Computed values

| crystal | case | functional | remark | nuclear quadrupole coupling constant C_Q of ⁷¹Ga [MHz] | electric-field-gradient (EFG) asymmetry η |
|---|---|---|---|---|---|
| amorphous InGaZnO4 | Ga atom (bonded to 4 O; 3.42 Å from the defect) at an O vacancy (charge +2; the missing O was bonded to 3 In and 1 Ga; nearest metals In at 2.2 Å, Ga at 2.4 Å, In at 2.4 Å, In at 2.6 Å and Ga at 3.4 Å) | r²SCAN | such values missed their lab check; a learned potential made the glass | 18.8 | 0.29 |